| Compound | Case | Method | Remark | Valence band maximum at the K point with respect to the top-surface vacuum level [eV] | Contribution of layer 1 from the bottom to the valence band maximum [%] | Contribution of layer 2 from the bottom to the valence band maximum [%] | K-point conduction-band minimum (CBM) measured from the upper-surface vacuum level [eV] | Layer 1 contribution to the CBM (layers counted from the bottom) [%] | Layer 2 contribution to the CBM (layers counted from the bottom) [%] |
|---|---|---|---|---|---|---|---|---|---|
| a bilayer of GaSe-type Ga2SSe (Se-Ga-Ga-S from the bottom) on H-MoTe2 in AbA BaaB stacking | sites lettered from the bottom, anions in capitals, strained to a common lattice | r2SCAN+rVV10 | not checked against measurements | -5.336 | 100 | 0.00 | -4.290 | 100 | 0.00 |